Calculated properties

We ran DFT (r2SCAN) on Al₄CoGe₂Sc₂ (space group I4/mmm) and found that its volume-normalized absorption cross section of a small nanosphere in water (400–700 nm) is 11 μm²/μm³ and its volume-normalized absorption cross section of a small nanosphere in water (700–1350 nm) is 5.5 μm²/μm³.

We ran r2SCAN shifted to the HSE06 gap on potassium hexafluororuthenate(V) (space group R3̄m) and found that its static index of refraction (electronic only) is 1.64, its ε∞ is 2.70, its n at 589 nm is 1.68, its Δn (long-wavelength limit) is 0.018, its birefringence at 589 nm is 0.018 and its V-number is 27.

We ran r2SCAN+rVV10 on Br₆Cs₄Ge (space group R3̄c) and found that its DOS effective mass md* of the conduction band is 1.5 m₀, its electron effective density of states (Nc) at room temperature is 4.5e+19 cm^-3, its energy offset of the second conduction band from the first is 0.15 eV, its hole effective mass is 6.2 m₀, its mh* (DOS) is 6.2 m₀ and its effective DOS Nv (T = 300 K) is 3.9e+20 cm^-3.

We ran r2SCAN+rVV10 on RbZn2NpCl8 (space group R-3) and found that its total magnetic moment per atom is 0.33 Bohr magnetons per atom.

When CaIr₄LaSi₄ (space group P4/mmm) is calculated with DFT (r2SCAN), the Im ε_inter at ħω = 0.5 eV is 17, the Im ε_inter at ħω = 0.75 eV is 19, the Im ε_inter at ħω = 1 eV is 23, the Im ε_inter at ħω = 1.25 eV is 26, the Im ε_inter at ħω = 1.5 eV is 17 and the Im ε_inter at ħω = 2 eV is 15.

We ran DFT (r2SCAN) on Lu4Hf3O12 (space group P-1) and found that its energy separation ΔE to the next valence band is 0.00 eV.

When BrCl₂I (space group P1̄) is calculated with r2SCAN+rVV10 shifted to the HSE06 gap, the computed excess of the optical onset over the energy gap is 0.45 eV, the lowest photon energy with direct absorption coefficient α_dir ≥ 10 μm⁻¹ is 3.50 eV, the α_dir(589 nm) is 0.00 per μm and the limiting efficiency of a 0.5-micrometre-thick solar cell based on the direct absorption spectrum is 7.1 %.

When H₈MoN₂S₄ (space group Pnma) is calculated with r2SCAN+rVV10, the N 2p orbital occupancy per atom is 4.2, the nitrogen 2p band centre (filled states only, valence band top at zero) is -8.77 eV, the H 1s orbital occupancy per atom is 0.5, the hydrogen 1s band centre (filled states only, valence band top at zero) is -8.78 eV, the Mo 4d orbital occupancy per atom is 4.9 and the molybdenum 4d band centre (filled states only, valence band top at zero) is -3.02 eV.

When Br₆CsHPu (space group P1) is calculated with r2SCAN+U, the total magnetic moment per atom is 0.00 Bohr magnetons per atom.

When AgBr₃Li₂ (space group Imm2) is calculated with r2SCAN+rVV10, the hole effective mass along [100] is 0.84 m₀ and the hole effective mass along the c axis is 9.4 m₀.

We ran r2SCAN+rVV10 on BiIn₂Mg (space group P4/mmm) and found that its real permittivity ε′ at 633 nm is -18 and its ε″(633 nm) is 27.

When Ba₂CuPd (space group P2₁/m) is calculated with DFT (r2SCAN), the real permittivity ε′ at 633 nm is -1.1 and the ε″(633 nm) is 12.

When Ag₄Ca₂InZn₃ (space group P4̄m2) is calculated with DFT (r2SCAN), the average volume per atom is 21.0 Å3/atom.

When MgCoGa4 (space group Pmma) is calculated with DFT (r2SCAN), the second-order elastic constant C44 is 41.7 GPa, the second-order elastic constant C55 is 50.6 GPa and the second-order elastic constant C66 is 54.7 GPa.

We ran r2SCAN+rVV10 on AsBaSb₂ (space group C2/m) and found that its reflectivity (450 nm) is 45 %, its reflectivity (550 nm) is 43 %, its reflectivity (633 nm) is 42 % and its reflectivity (650 nm) is 42 %.

When Ba₂CaN₄Os (space group Pmmn) is calculated with DFT (r2SCAN), the hole effective mass along [100] is 1.1 m₀, the hole effective mass along [010] is 1.8 m₀ and the hole effective mass along the c axis is 19 m₀.